First-principles data

Within SevenNet-0 (machine-learned potential), MgHfO3 (space group R3c) is found to have an energy of formation of -3.22 eV/atom.
Na2VNbO6 (space group Fm-3m) was studied in r2SCAN, where its energy of formation equals -2.57 eV/atom.
MgZnTe2 (space group No. 160) was studied in PBEsol, where its energy of formation equals -0.59 eV/atom.
NiZnTe2 (space group R3m) was studied in LDA, where its energy of formation equals 0.12 eV/atom.
NiIn2 (space group No. 164) was studied in PBE, where its energy of formation equals 0.08 eV/atom.
Within RPBE, IrNiCu2 (space group P4mm) (remark: doubtful: it includes the strain energy of another functional's geometry) is found to have an energy of formation of 0.10 eV/atom.
Cu3Al (space group No. 194) was studied in LDA (remark: doubtful: it includes the strain energy of another functional's geometry), where its energy of formation equals -0.22 eV/atom. When Cu3Al (phase not stated) is measured, the formation enthalpy is -0.182 eV/atom (298 K).
Within PET-OMat-S (machine-learned potential), CoNiAl2 (space group No. 6) is found to have an energy of formation of -0.33 eV/atom.
Ge3Si3N8 (space group No. 146) was studied in vdW-DF-cx (remark: doubtful: it includes the strain energy of another functional's geometry), where its energy of formation equals -0.73 eV/atom.
TlMnZr2F11 (space group No. 12) was studied in PBE+U, where its energy of formation equals -3.61 eV/atom.
CaZn2S2Te (space group No. 44) was studied in PBE, where its energy of formation equals -0.92 eV/atom.
FePtGe2 (space group No. 4) was studied in r2SCAN (remark: doubtful: it includes the strain energy of another functional's geometry), where its energy of formation equals -0.07 eV/atom.
TaMo (space group No. 141) was studied in PBEsol, where its energy of formation equals -0.09 eV/atom.
Within LDA, Ca3Cu3SbPAs (space group P-6) (remark: doubtful: it includes the strain energy of another functional's geometry) is found to have an energy of formation of -0.72 eV/atom.
NiCo2Se4 (space group Fd-3m) was studied in PBEsol, where its energy of formation equals -0.40 eV/atom.
Within r2SCAN, Sr2TiSnO6 (space group No. 123) (remark: doubtful: it includes the strain energy of another functional's geometry) is found to have an energy of formation of -2.99 eV/atom.
Within PBEsol, In2AlGaSe6 (space group P-6m2) is found to have an energy of formation of -0.46 eV/atom.
Within PBEsol, SrLa (space group No. 65) is found to have an energy of formation of 0.19 eV/atom.
Mn6AgZnN2 (space group No. 123) was studied in PBE (remark: doubtful: it includes the strain energy of another functional's geometry), where its energy of formation equals -0.10 eV/atom.
Within PBE+SOC, Ti3Pt3GeSi2 (space group No. 189) (remark: doubtful: it includes the strain energy of another functional's geometry) is found to have an energy of formation of -0.87 eV/atom.
HfZrTi2O8 (space group I-4m2) was studied in LDA (remark: doubtful: it includes the strain energy of another functional's geometry), where its energy of formation equals -3.54 eV/atom.
Nb2S2SeTe (space group P3m1) was studied in PBE (remark: doubtful: it includes the strain energy of another functional's geometry), where its energy of formation equals -0.79 eV/atom.
InS (indium(II) sulfide) (space group No. 140) was studied in r²SCAN+SOC, where its energy of formation equals -0.59 eV/atom. In the lab, InS (Pnnm) shows a formation enthalpy of -33 kcal/mol (298 K).
WC-type vanadium(III) nitride was studied in PET-MAD-S 1.6 (machine-learned potential), where its energy of formation equals -1.39 eV/atom. As measured, VN (fcc, Fm-3m) has a formation enthalpy of -217.1 kJ/mol, or -1.125 eV/atom.